Simulation summary

Within r2SCAN+rVV10, lithium barium copper arsenide (LiBa2CuAs2) (P-6m2) is found to have an electron density of states mass of 1.7 m_e, an effective density of conduction states at 300 K of 5.3e+19 per cm³, a distance to the next conduction band of 0.00 eV, a hole mass of 0.33 m_e, a hole density of states mass of 0.61 m_e and an effective density of valence states at 300 K of 1.2e+19 per cm³.
Ca10(AsO4)6S (P-3) was studied in r2SCAN meta-GGA, where its electron density of states mass equals 0.47 m_e, its effective density of conduction states at 300 K equals 8.1e+18 per cm³, its distance to the next conduction band equals 1.33 eV, its hole mass equals 23 m_e, its hole density of states mass equals 18 m_e and its effective density of valence states at 300 K equals 2e+21 per cm³.
Within r2SCAN+U, thallium manganese fluoride (Tl2MnF5) (P4/mmm) is found to have an electron density of states mass of 2.0 m_e, an effective density of conduction states at 300 K of 6.9e+19 per cm³, a distance to the next conduction band of its spin of 1.25 eV, a hole mass of 2.9 m_e, a hole density of states mass of 13 m_e and an effective density of valence states at 300 K of 1.2e+21 per cm³.
Zn3CrN4 (Pmn21) was studied in r2SCAN meta-GGA, where its electron density of states mass equals 3.9 m_e, its effective density of conduction states at 300 K equals 1.9e+20 per cm³, its distance to the next conduction band equals 0.00 eV, its hole mass equals 1.1 m_e, its hole density of states mass equals 1.1 m_e and its effective density of valence states at 300 K equals 2.9e+19 per cm³.
InVSbO6 (C2/c) was studied in r2SCAN+U, where its electron density of states mass equals 3.4 m_e, its effective density of conduction states at 300 K equals 1.6e+20 per cm³, its distance to the next conduction band of its spin equals 0.04 eV, its distance to the conduction bottom of the other spin equals 0.70 eV, its hole mass equals 6.0 m_e and its hole density of states mass equals 5.8 m_e.
the Ta-Rh-Ir-Sn compound Ta2RhIrSn2 (Pm) was studied in r2SCAN meta-GGA, where its electron density of states mass equals 0.71 m_e, its effective density of conduction states at 300 K equals 1.5e+19 per cm³, its distance to the next conduction band equals 0.00 eV, its hole mass equals 0.95 m_e, its hole density of states mass equals 1.8 m_e and its effective density of valence states at 300 K equals 6.1e+19 per cm³.
Within r2SCAN+U, Li5FeSi2O8 (C2) is found to have an electron density of states mass of 31 m_e, an effective density of conduction states at 300 K of 4.4e+21 per cm³, a distance to the next conduction band of its spin of 0.10 eV, a hole mass of 7.6 m_e, a hole density of states mass of 13 m_e and an effective density of valence states at 300 K of 1.2e+21 per cm³.
In2AlN3 (Cmc21) was studied in r2SCAN meta-GGA, where its electron density of states mass equals 0.16 m_e, its effective density of conduction states at 300 K equals 1.6e+18 per cm³, its distance to the next conduction band equals 2.63 eV, its hole mass equals 1.8 m_e, its hole density of states mass equals 2.5 m_e and its effective density of valence states at 300 K equals 9.7e+19 per cm³.
Within r2SCAN+rVV10, In2SeS2 (I4_1md) is found to have an electron density of states mass of 0.27 m_e, an effective density of conduction states at 300 K of 3.6e+18 per cm³, a distance to the next conduction band of 0.98 eV, a hole mass of 3.7 m_e, a hole density of states mass of 5.4 m_e and an effective density of valence states at 300 K of 3.1e+20 per cm³.
Within r2SCAN+U, cesium sodium manganese oxide (Cs2NaMnO4) (P2_1/m) is found to have an electron density of states mass of 8.1 m_e, an effective density of conduction states at 300 K of 5.8e+20 per cm³, a distance to the next conduction band of its spin of 0.00 eV, a distance to the conduction bottom of the other spin of 0.73 eV, a hole mass of 7.2 m_e and a hole density of states mass of 5.6 m_e.
Li2Hf(OH)6 (R-3) was studied in r2SCAN+rVV10, where its electron density of states mass equals 0.54 m_e, its effective density of conduction states at 300 K equals 1e+19 per cm³, its distance to the next conduction band equals 0.62 eV, its hole mass equals 3.5 m_e, its hole density of states mass equals 8.5 m_e and its effective density of valence states at 300 K equals 6.2e+20 per cm³.
Within r2SCAN meta-GGA, tetragonal spinel lithium zinc niobate (P4_322) is found to have an electron density of states mass of 1.0 m_e, an effective density of conduction states at 300 K of 2.6e+19 per cm³, a distance to the next conduction band of 0.51 eV, a hole mass of 3.0 m_e, a hole density of states mass of 2.9 m_e and an effective density of valence states at 300 K of 1.2e+20 per cm³.
Within r2SCAN meta-GGA, Zn2Fe2OTe3 (P-4m2) is found to have an electron density of states mass of 1.7 m_e, an effective density of conduction states at 300 K of 5.6e+19 per cm³, a distance to the next conduction band of its spin of 0.11 eV, a hole mass of 1.2 m_e, a hole density of states mass of 3.4 m_e and an effective density of valence states at 300 K of 1.6e+20 per cm³.
Within r2SCAN+U+rVV10, MnO2 (P63mc) is found to have an electron density of states mass of 2.0 m_e, an effective density of conduction states at 300 K of 7.1e+19 per cm³, a distance to the next conduction band of its spin of 0.37 eV, a distance to the conduction bottom of the other spin of 0.63 eV, a hole mass of 4.7 m_e and a hole density of states mass of 13 m_e.
Within r2SCAN meta-GGA, Be4TeO7 (F-43m) is found to have an electron density of states mass of 0.34 m_e, an effective density of conduction states at 300 K of 5e+18 per cm³, a hole mass of 2.6 m_e, a hole density of states mass of 6.2 m_e, an effective density of valence states at 300 K of 3.9e+20 per cm³ and a distance to the next valence band of 0.00 eV.
Within r2SCAN+rVV10, LaAgPoS (R-3m) is found to have an electron density of states mass of 2.6 m_e, an effective density of conduction states at 300 K of 1.1e+20 per cm³, a distance to the next conduction band of 0.55 eV, a hole mass of 0.83 m_e, a hole density of states mass of 2.1 m_e and an effective density of valence states at 300 K of 7.7e+19 per cm³.
CmTaO4 (P2/c) was studied in r2SCAN meta-GGA, where its electron density of states mass equals 4.4 m_e, its effective density of conduction states at 300 K equals 2.3e+20 per cm³, its distance to the next conduction band of its spin equals 0.12 eV, its hole mass equals 14 m_e, its hole density of states mass equals 17 m_e and its effective density of valence states at 300 K equals 1.8e+21 per cm³.
lithium silver cerium chloride (LiAgCeCl6) (P-31c) was studied in r2SCAN+rVV10, where its electron density of states mass equals 48 m_e, its effective density of conduction states at 300 K equals 8.4e+21 per cm³, its distance to the next conduction band equals 0.00 eV, its hole mass equals 3.7 m_e, its hole density of states mass equals 6.7 m_e and its effective density of valence states at 300 K equals 4.3e+20 per cm³.
Within r2SCAN meta-GGA, brannerite-type CuV2O6 (C2/m) is found to have an electron density of states mass of 22 m_e, an effective density of conduction states at 300 K of 2.6e+21 per cm³, a distance to the next conduction band of its spin of 1.09 eV, a hole mass of 6.8 m_e, a hole density of states mass of 6.6 m_e and an effective density of valence states at 300 K of 4.2e+20 per cm³.
C9H12N2O4 (P2_1) was studied in r2SCAN+rVV10, where its electron density of states mass equals 7.7 m_e, its effective density of conduction states at 300 K equals 5.3e+20 per cm³, its distance to the next conduction band equals 0.00 eV, its hole mass equals 14 m_e, its hole density of states mass equals 14 m_e and its effective density of valence states at 300 K equals 1.3e+21 per cm³.
potassium sodium rhenium hydride (KNaReH9) (Pnma) was studied in r2SCAN meta-GGA, where its electron density of states mass equals 6.1 m_e, its effective density of conduction states at 300 K equals 3.8e+20 per cm³, its distance to the next conduction band equals 0.00 eV, its hole mass equals 13 m_e, its hole density of states mass equals 26 m_e and its effective density of valence states at 300 K equals 3.3e+21 per cm³.
MgZnTe2 (P-4m2) was studied in r2SCAN+rVV10, where its electron density of states mass equals 0.17 m_e, its effective density of conduction states at 300 K equals 1.7e+18 per cm³, its distance to the next conduction band equals 0.68 eV, its hole mass equals 0.70 m_e, its hole density of states mass equals 1.9 m_e and its effective density of valence states at 300 K equals 6.3e+19 per cm³.
potassium plutonium chloride (K2PuCl6) (P-1) was studied in r2SCAN+rVV10, where its electron density of states mass equals 10 m_e, its effective density of conduction states at 300 K equals 8e+20 per cm³, its distance to the next conduction band of its spin equals 0.26 eV, its distance to the conduction bottom of the other spin equals 1.04 eV, its hole mass equals 7.3 m_e and its hole density of states mass equals 5.9 m_e.
Within r2SCAN+rVV10, C7H7N3O (P2_1/c) is found to have an electron density of states mass of 7.8 m_e, an effective density of conduction states at 300 K of 5.5e+20 per cm³, a distance to the next conduction band of 0.00 eV, a hole mass of 4.2 m_e, a hole density of states mass of 4.2 m_e and an effective density of valence states at 300 K of 2.1e+20 per cm³.